Simulation summary

When H2O adsorbed on a full inhibitor layer of HCOOH (bound by HCOOH + OH* → CHO2* + H2O; 6.7 per nm²) on non-crystalline HfO2 with 6.7 surface OH groups per square nanometer (1.19 nm² cell) is calculated with rev-vdW-DF2//r2SCAN+rVV10 (remark: r2SCAN+rVV10 missed its lab check on layers' densities and losses; one patch of a glass that a learned potential made), the molecular adsorption energy, E(surface + molecule) − E(surface) − E(molecule) is -0.62 eV. When MoCl5 adsorbed on a full inhibitor layer of aniline (bound by aniline → C6H6N* + ½ H2; 3.7 per nm²) on bare Cu(110) (1.08 nm² cell) is calculated with rev-vdW-DF2//r2SCAN+rVV10 (remark: not checked against measurements; it binds more strongly between the inhibitors; the adsorbed precursor is ionized, so this holds only at about one per cell), the molecular adsorption energy, E(surface + molecule) − E(surface) − E(molecule) is -1.17 eV. When tricarbonyl(cycloheptatriene)molybdenum adsorbed on a full inhibitor layer of ethanol (bound by EtOH → C2H5O* + ½ H2; 6.7 per nm²), less one molecule per cell, on bare W(110) (1.48 nm² cell) is calculated with rev-vdW-DF2//r2SCAN+rVV10 (remark: not checked against measurements; it binds more strongly between the inhibitors; the reference layer relaxed to a lower form), the molecular adsorption energy, E(surface + molecule) − E(surface) − E(molecule) is -0.33 eV. We ran r2SCAN+rVV10 on HfCl4 adsorbed on a full inhibitor layer of (dimethylamino)trimethylsilane (bound by SiMe3(NMe2) → SiC3H9* + C2H6N*; 0.7 per nm²) on dried amorphous SiO2, with strained, exposed Si and 1.4 free OH per nm² (1.45 nm² cell) (remark: not checked against measurements; one patch of a glass that a learned potential made; the slab has a lower form) and found that its molecular adsorption energy, E(surface + molecule) − E(surface) − E(molecule) is -0.97 eV. We ran optB88-vdW//r2SCAN+rVV10 on bis(ethylcyclopentadienyl)ruthenium adsorbed on a full inhibitor layer of butylphosphonic acid (bound by BuPO3H2 → PC4H10O3* + H*; 2.8 per nm²) on wurtzite CoO(0001) with 5.7 bridging OH per nm² (a model of cobalt's native oxide) (1.40 nm² cell) (remark: not checked against measurements; this method nearly closes the oxide's gap) and found that its molecular adsorption energy, E(surface + molecule) − E(surface) − E(molecule) is -1.30 eV. We ran rev-vdW-DF2//r2SCAN+rVV10 on H2 adsorbed on a full inhibitor layer of butylamine (bound by BuNH2 → C4H10N* + ½ H2; 5.6 per nm²) on clean TiN(100) (1.78 nm² cell) (remark: r2SCAN+rVV10 missed its lab check on layers' densities and losses) and found that its molecular adsorption energy, E(surface + molecule) − E(surface) − E(molecule) is -0.05 eV. When MoO2Cl2 adsorbed on a full inhibitor layer of aniline (bound by aniline + OH* → C6H6N* + H2O; 3.3 per nm²), less one molecule per cell, on hydroxylated (0001) face of hexagonal La2O3 at an areal OH density of 10.0 nm⁻² (1.20 nm² cell) is calculated with r2SCAN+rVV10 (remark: not checked against measurements; includes a rearrangement of the surface; the slab has a lower form; the surface has many forms, and lower ones may exist), the molecular adsorption energy, E(surface + molecule) − E(surface) − E(molecule) is -1.66 eV. We ran ωB97M-V//r2SCAN+rVV10 on GaCl3 adsorbed on a full inhibitor layer of aniline (bound by aniline + OH* → C6H6N* + H2O; 4.5 per nm²), less one molecule per cell, on non-crystalline Al2O3 with 7.2 surface OH groups per square nanometer (1.11 nm² cell) (remark: not checked against measurements; it binds more strongly between the inhibitors; one patch of a glass that a learned potential made; the slab has a lower form) and found that its molecular adsorption energy, E(surface + molecule) − E(surface) − E(molecule) is -1.28 eV. When tetrakis(dimethylamido)hafnium adsorbed on a full inhibitor layer of butylsilane (bound by SiH3(nBu) → SiC4H10* + H2; 6.3 per nm²) on clean Ru(0001) (1.57 nm² cell) is calculated with r2SCAN+rVV10 (remark: not checked against measurements; the reference layer relaxed to a lower form), the molecular adsorption energy, E(surface + molecule) − E(surface) − E(molecule) is -0.67 eV. We ran r2SCAN+rVV10 on HfCl4 adsorbed on a full inhibitor layer of (dimethylamino)trimethylsilane (bound by SiMe3(NMe2) → SiC3H9* + C2H6N*; 1.1 per nm²), less one molecule per cell, on Mo(110), with half a layer of O in threefold hollows (2×1) (1.82 nm² cell) (remark: not checked against measurements) and found that its molecular adsorption energy, E(surface + molecule) − E(surface) − E(molecule) is -2.59 eV. When dicarbonyl(cyclopentadienyl)(ethyl)ruthenium adsorbed on uncovered cubic TaN(100) in a distorted form (1.54 nm² cell) is calculated with r2SCAN+rVV10 (remark: not checked against measurements; a structure isn't fully relaxed; the ideal slab's distortion is peculiar to this cell), the molecular adsorption energy, E(surface + molecule) − E(surface) − E(molecule) is -2.98 eV. We ran optB88-vdW//r2SCAN+rVV10 on MoO2Cl2 adsorbed on a full inhibitor layer of aniline (bound by aniline → C6H6N* + ½ H2; 3.4 per nm²), less one molecule per cell, on bare W-terminated (0001) WC (0.88 nm² cell) (remark: not checked against measurements; the layer has a lower form) and found that its molecular adsorption energy, E(surface + molecule) − E(surface) − E(molecule) is -4.38 eV. When H2 adsorbed on amorphous MoO3 with 4.1 OH per nm² (a model of molybdenum's native oxide), carrying the product of O-H* + Ru(EtCp)2 → O-Ru(EtCp)* + EtCpH (1.46 nm² cell) is calculated with r2SCAN+rVV10 (remark: not checked against measurements; one patch of a glass that a learned potential made; the reference surface relaxed to a lower form), the molecular adsorption energy, E(surface + molecule) − E(surface) − E(molecule) is -0.09 eV.